DFT results

With LAK on r²SCAN geometries, we obtain for a Zn atom (with a share of the trapped electrons; neighbours O at 1.91, 2.05 and 2.31 Å; nearest metal Zn at 2.34 Å; 4.9 Å from the defect) at interstitial H (charge -1; as a hydroxyl; nearest metals Zn at 2.4 Å, Zn at 2.4 Å, Zn at 2.4 Å, Zn at 2.7 Å and Ga at 2.9 Å) in amorphous Ga-Zn-O with Ga:Zn = 1:2 (remark: such values missed their lab check; a learned potential made the glass; it may ionize in a larger cell; metals trap two of the electrons, and in HSE06 such forms are almost never as stable as charge +1; includes a lasting rearrangement of the glass; the sign means little, as η is near 1) an electric quadrupole interaction constant C_Q(⁶⁷Zn) of -29.8 MHz and an asymmetry ηQ of the quadrupole coupling tensor of 0.95.
Calculations on a Zn atom (bonded to 4 O; 3.78 Å from the defect) at an O vacancy (charge 0; the missing O was bonded to 1 In and 3 Zn; nearest metals In at 1.9 Å, Zn at 2.0 Å, Zn at 2.3 Å, Zn at 2.4 Å and In at 2.9 Å) in amorphous In-Zn-O with In:Zn = 1:1 with LAK on r²SCAN geometries (remark: such values missed their lab check; a learned potential made the glass; it may ionize in a larger cell) yield an electric quadrupole interaction constant C_Q(⁶⁷Zn) of -31.4 MHz.